formula; space group; system; theory; remark; result
SiI2CH3* → SiICH3* + I* on the Si-terminated tetragonal MoSi2(112) surface; -; -; r²SCAN+rVV10//rev-vdW-DF2; the same calculation in rev-vdW-DF2 missed its lab check; intrinsic activation energy of the surface step, from the adsorbed reactant 0.46 eV
AlN, layered hexagonal, buckling suppressed by constraint, Cr dopant on 33.3% of cation sites; -; stress-free, Al32Cr16N48 SQS supercell, one configuration; r²SCAN+rVV10; "not checked against measurements; a structure has almost no gap, so the k-mesh may be too coarse; an electronic state is unsure; sensitive to the k-mesh or electronic state"; energy relative to the wurtzite phase 22.2 meV per formula unit
monoclinic IGZO; P2/m, #10; S-for-O substitution (SO), cation-ordered structure, O site coordinated by 1 Ga + 3 In, average distance 2.15 Å, total magnetic moment 1 μB for q = +5 and 0 μB for q = +4, metastable configuration for q = +4; HISS; "it has rearranged away from the named sites; one charge is never the lowest (negative U); an unsure charge correction; such values missed their lab check"; "E_em for electron capture at q = +5 (vertical, if radiative) 1.43 eV; vertical photoionization energy for hole emission from charge state +5 2.62 eV"
SiH(NMe2)3 adsorbed on bare monoclinic ZrO2(-111); -; undissociated, 0.75 molecules/nm²; ωB97M-V//r²SCAN+rVV10; not checked against measurements; adsorption energy, negative when adsorption is favourable -2.07 eV
wurtzite aluminum nitride; P63mc, #186; Zn-for-Al substitution (ZnAl), spin-polarized, total moment 2 μB at charge state +1 and 1 μB at charge state 0; DD-r²SCAN; such barriers missed their lab check, and real ones can be far lower; "ΔE_b for hole capture, q = 0 (classical, from potential energy curves along the configuration coordinate) 0.00 eV; hole capture barrier from Marcus theory (initial charge state 0) 0.00 eV"
the gas-phase reaction AlMe2(NEt2) → AlMe2 + NEt2; -; -; a collision-limit estimate on ωB97M(2)//PBE0-D3(BJ); not checked against measurements; "upper limit of log10 k∞ (k∞ in s⁻¹) at 200 °C -24.4; upper limit of log10 k∞ (k∞ in s⁻¹) at 300 °C -16.8; upper limit of log10 k∞ (k∞ in s⁻¹) at 400 °C -11.4"
SnO2 (space group P42/mnm) with 3.12% of the Sn atoms replaced by Nb (8.6×10²⁰ cm⁻³); -; non-SOC calculation, ordered array of neutral impurities, host at its undoped r2SCAN lattice constants; TASK on r²SCAN geometries; "the same calculation in HSE06 missed its lab check; dopant states pin the Fermi level, so the carrier count is an estimate"; "c-axis electron conductivity mass of the pristine host under equivalent rigid-band n-type doping 0.276 mₑ; free-carrier optical mass for light polarized perpendicular to c (rigid-band host, equal electron concentration) 0.335 mₑ"
the gas-phase dissociative electron attachment e⁻ + YOF → YF + O⁻; -; -; PBE0-D3(BJ)//ωB97X-D3(BJ); not checked against measurements; minimum energy thermochemically required for the reaction at 0 K 4.86 eV
TiP-type HfAs; -; structure optimized with r2SCAN; LAK; -; "ρλ along the a axis at constant λ 23.7 ×10⁻¹⁶ Ω m²; c-axis ρ₀λ figure of merit in the constant-mean-free-path approximation 41.3 ×10⁻¹⁶ Ω m²; ρλ product (constant mean free path, from the direction-averaged conductivity) 27.6 ×10⁻¹⁶ Ω m²"
clean Pt(111); -; ethanol adsorbed, 1.07 nm² surface unit cell, gas-phase pressure of 10 Pa; transition-state theory on r²SCAN+rVV10; its electronic state is in doubt; log10(θ) at adsorption-desorption equilibrium for the intact molecule, 250 °C, reactions ignored -4.7
alpha-quartz SiO2; P3221; As on Si's site next to As on Si's site, charge +1, spin 1/2, about C1 symmetry, nucleus: As with 4 O at 1.71 to 2.00 Å, part of the defect and with the most spin; DD-PBE0 on HSE06 geometries; "this charge is never the stable one; the isotropic part lacks core polarization"; "⁷⁵As isotropic hyperfine coupling constant a_iso 4479 MHz; ⁷⁵As anisotropic HFCC (A∥ − A_iso)/2 102 MHz"
clean RuAl(110); -; "surface Ru atom (bonded to 6 Al and 4 Ru, and to 2 Cl of the adsorbate; 0.2 Å above the adsorbate-free surface's top heavy atom) beside reacted MoCl5 (split into Cl4Mo (on Al and Ru) and Cl (on Al and Ru)), surface concentration Γ = 1.00 nm⁻²"; r²SCAN ΔSCF on r²SCAN+rVV10 geometries; "its lab check passed, but had no case like this; its calibration, in a metal, may not carry over; other products may be lower"; Fermi-referenced Ru 3d5/2 XPS binding energy calibrated to a single measured peak 278.79 eV
aqueous-phase [MoO(HO2)(O2)2(H2O)]−; -; "roughly pentagonal bipyramidal, singlet, ligand bound by 5 O, protonated at O; ligand, in any protonation state: peroxide"; ωB97M-V/SMD//B3LYP-D4 with 12 explicit outer waters; -; total IAO charge of the explicit outer hydration shell -0.14 e
substrate-free TiO2 film (tetragonal rutile, P42/mnm) with (101) orientation and 6 layers of cations; -; -2% in-plane biaxial strain, unpassivated; HSE06 on r²SCAN+rVV10 geometries; not checked against measurements; "surface energy (mean of both faces, relative to the equally strained crystal) 1.15 J/m^2; absolute electrostatic potential energy difference between the vacuum regions on either side of the slab 0.00 eV"
cubic tungsten; Im-3m, #229; bismuth on a tungsten site at a coherent twin boundary (CTB) on (112); PBEsol on r²SCAN geometries; not checked against measurements; "ΔE_seg (site adjacent to the fault plane, nearest position, negative = segregation favored) -0.431 eV; segregation energy at the lowest-energy site near the fault (negative = bound) -0.591 eV"
initially clean Cu(111) after adsorption of 27.3 F atoms per nm²; -; removal of one surface atom as CuF(g), simulation cell with a 0.66 nm² cross-section parallel to the surface; r²SCAN+rVV10; "not checked against measurements; a rebuilt layer, which a real surface needn't reach; an upper bound"; ΔE_rem (minimum over sites found, any ligands supplied by the surface) 3.75 eV
CuCl2 surface with (001) orientation; -; ligand transfer Cl* + Zn(C2H5)2 → C2H5* + ZnCl(C2H5), which hands C2H5 to a top Cu atom (originally bonded to 4 Cl), simulation cell with a 1.67 nm² cross-section parallel to the surface; HSE06-D3(BJ)//r²SCAN+rVV10; "not checked against measurements; a lower magnetic state may exist"; overall reaction energy for the lowest-energy surface structure found, separated reactants to separated products 0.09 eV
silicon vacancy close to the Si(001)/Si4O5N2 interface; -; 8.9 Å into the Si from interface 2, at a site bonded to 4 Si; TASK; "one site in one model; one charge is only metastable; a nearby site is lower; a lower state of another sort isn't counted; the same calculation in HSE06 missed its lab check"; +2/+1 CTL with respect to the VBM of Si -0.36 eV
C54 TiSi2(001)/TiSi2(001) interface with 6.8 N atoms/nm²; -; bottom → top, 0° between close-packed rows, axes a < b < c; DFT (r2SCAN); an idealized interface; areal Bader charge density of the N -14.9 e/nm²
bare (001) face of GaAs with the β-type centered (4×4) reconstruction; -; neutral Zn atom on Ga's site, cell cross-section 1.28 nm² parallel to the surface; r²SCAN+rVV10; "this method missed its lab check; may include the trapping of the dopant's carrier"; "segregation energy from the ninth atomic layer to the third atomic layer (negative if favourable) -0.25 eV; segregation energy from the ninth atomic layer to the fifth atomic layer (negative if favourable) -0.02 eV; segregation energy from the ninth atomic layer to the seventh atomic layer (negative if favourable) 0.01 eV"
bare Ru(0001); -; "reaction Hf(NMe2)4 → C8H23HfN4* + H* (by C-H scission; Hf(NMe2)4 = tetrakis(dimethylamido)hafnium) at a full inhibitor layer of iodoethane (bound by EtI → C2H4* + I* + ½ H2; 2.5 per nm²), less one molecule per cell,, 1.57 nm² cell"; optB88-vdW//r²SCAN+rVV10; "not checked against measurements; no path to this product was searched; the inhibitors move aside, over an unknown barrier"; final-state energy with products adsorbed, relative to reactants at infinite separation -1.04 eV
the aqueous equilibrium [Ni(H2O)6]²⁺ + C2H3O3⁻ ⇌ [Ni(C2H3O3)(H2O)4]⁺ + 2 H2O; -; ligand, in any protonation state: glycolate; LC-ωPBE-D3(BJ)/SMD//B3LYP-D4 with no outer waters; "the same calculation in ωB97M-V/SMD missed its lab check; the method's mean absolute error on like measurements is 8.8 log units"; binding constant expressed as log10 K at 25 °C 7.7
gas-phase reaction HfCp(OH)3 → HfCp(OH)2 + OH; -; -; a collision-limit estimate on ωB97M-V//PBE0-D3(BJ); not checked against measurements; "upper limit of log10 k∞ (k∞ in s⁻¹) at 200 °C -39.5; upper limit of log10 k∞ (k∞ in s⁻¹) at 300 °C -29.6; upper limit of log10 k∞ (k∞ in s⁻¹) at 400 °C -22.7"
cubic diamond (carbon); -; N interstitial defect (N_i), net charge -1 e; DFT (r2SCAN); such values missed their lab check; "C 1s ΔBE (initial state, defective minus perfect crystal, 2-atom average at 2.6 Å from the defect center) -0.64 eV; C 1s ΔBE (initial state, defective minus perfect crystal, 4-atom average at 3.1 Å from the defect center) -1.19 eV"
reaction Rh(C2H4)(Cp)* → Rh(C2H4)* + (Cp)* on Si-terminated MnP-type RhSi(011) (axes b < a < c); -; -; r²SCAN+rVV10//rev-vdW-DF2; "the same calculation in rev-vdW-DF2 missed its lab check; the barrier may be far too high, as the path may not begin at the reactant's lowest pose; DFT didn't follow the whole path"; intrinsic activation energy of the surface step, from the adsorbed reactant 0.64 eV
acetic acid adsorbed on hydroxylated monoclinic HfO2(001), with 7.6 bridging OH per nm²; -; undissociated, 0.95 molecules/nm²; RPBE-D3//r²SCAN+rVV10; "not checked against measurements; at best metastable, as a reacted form is lower in r2SCAN+rVV10"; adsorption energy, negative when adsorption is favourable -1.03 eV
Al/Rh-terminated RhAl(110) with one Rh atom 0.2 Å below the surface replaced by P; -; phosphorus relaxes away from the ideal site; RPBE on rescaled rev-vdW-DF2 geometries; the same calculation in rev-vdW-DF2 missed its lab check on pure metals; "substitution energy of P for Rh (P referenced to gas-phase PH3 minus 3/2 H2, Rh to solid Rh) 1.70 eV; energy of the impurity at this site relative to the same kind of site 4.3 Å deep (negative means more stable here) -1.88 eV"
gallium zinc oxide (amorphous, 1 Ga per 1 Zn); -; "Ga atom (with a share of the trapped electrons; neighbours O at 1.82, 1.88 and 1.91 Å; nearest metal Zn at 2.57 Å; 1.77 Å from the defect) at an O vacancy (charge 0; the missing O was bonded to 2 Ga and 2 Zn; nearest metals Zn at 1.7 Å, Ga at 1.8 Å, Ga at 1.8 Å, Zn at 2.6 Å and Zn at 3.1 Å)"; HSE06 ΔSCF on r²SCAN geometries; "not checked against measurements; a learned potential made the glass"; Ga 2p binding energy relative to the average for gallium in the defect-free film -0.48 eV
Ar–Cr pair (neutral atoms, isolated); -; lowest electronic state found, classical scattering, repulsive part of the potential, vs. center-of-mass energy; scalar-relativistic r²SCAN; not checked against measurements; "σ_m at 100 eV 3.30 Å²; σ_m at 300 eV 1.88 Å²; σ_m at 1000 eV 0.943 Å²; σ_m at 3000 eV 0.435 Å²"
HfZrO4; Pc; Ga on Hf's site next to interstitial H, polar orthorhombic phase, Hf and Zr in alternate (001) planes, charge -2, atom: O with 1 Ga at 1.97 Å, 2 Zr at 2.16 to 2.58 Å and 1 Hf at 2.28 Å, 2.0 Å from the defect; DFT (r2SCAN); -; "net Bader charge on O in the ground state -1.32 e; Bader charge difference Δq of O (defective minus pristine crystal) 0.01 e"
gas-phase addition pathway from RuO4 + H2O to RuO3(OH)2; -; -; PBE0-D3(BJ)//ωB97X-D3(BJ); not checked against measurements; H(TS) − H(separated reactants) at 298 K on the singlet (S = 0) surface 123.0 kJ mol⁻¹
cleavage of iodine from surface-bound MoI2, with MoI and I both staying adsorbed, on Mo3Si(110) terminated by silicon; -; -; r²SCAN+rVV10//rev-vdW-DF2; this method puts whole depositions too far uphill; ΔE of reaction with adsorbates at infinite separation 0.50 eV